Simulation summary

formula & symmetry & system & theory & remark & result \\
\hline
BaTiN2 & P4/nmm, no. 129 & - & optPBE-vdW & - & volume 16.2 A^3/atom \\
orthorhombic barium pyroarsenate (Ba$_2$As$_2$O$_7$) & Imma, No. 74 & - & vdW-DF-cx & doubtful: it includes the strain energy of another functional's geometry & ΔH$_f$ -1.94 eV per atom \\
rhombohedral Al$_2$CuNiPt$_2$ & R3m, No. 160 & [1$\bar{1}$00], [11$\bar{2}$0] shear strain component = +6.75% & DFT (r2SCAN) & - & average nearest-neighbor distance 2.468 Å; minimum distance from Al to its nearest neighbors 2.451 Å; maximum first-shell Al–neighbour separation r$_{max}$ 2.545 Å \\
monoclinic ZnCu$_2$SiS$_3$Se & Cm, No. 8 & - & PET-MAD-S 1.6+D3(BJ) (machine-learned potential) & - & volume 18.3 A^3/atom \\
orthorhombic Ag$_2$SiSTe$_2$ & Cmc2$_1$, No. 36 & - & DFT (PBEsol) & - & ΔH$_f$ -0.11 eV per atom \\
cubic YMnCo$_4$ & F$\bar{4}$3m, No. 216 & - & PBEsol+DMFT & - & largest persistent d-electron local moment in the paramagnet 3.790 μ_B; largest instantaneous d-shell magnetic moment 3.900 μ_B \\
hexagonal InIr$_5$ & P$\bar{6}$2m, No. 189 & with the lattice vectors of Pt$_5$In & DFT (PBEsol) & - & resistivity ρ at 300 K 36.9 micro-ohm cm \\
Rb2ZnSnTe4 & I-42m & - & hybrid DFT (HSE06) & - & calculated minimum direct band gap 1.909 eV \\
rhombohedral In$_2$Pt$_3$Zr$_2$ & R$\bar{3}$m, No. 166 & - & DFT (PBEsol) & - & volume 19.7 A^3/atom \\
MgTiGa2 & P4/mmm & +1.6% uniaxial strain along [001], other dimensions held & DFT (PBEsol) & - & calculated bandgap energy 0.00 eV \\
trigonal GaIn$_2$NAs$_2$ & P3m1, No. 156 & - & DFT-LDA & - & calculated bandgap energy 0.00 eV \\
monoclinic W$_3$Ta$_2$Zr & P2/m, No. 10 & - & r²SCAN+SOC & - & density of states within about 0.2 eV of the Fermi energy 0.971 states/eV per atom \\